substitutional Mo (Ni site) at the (101) twin boundary of NiSi in the MnP structure, areal solute density 0.99 atoms/nm² by DFT-r2SCAN (remark: not checked against measurements; a lower structure may exist) -> segregation energy from the same sort of site in bulk NiSi (negative if bound) at the most stable site -0.23 eV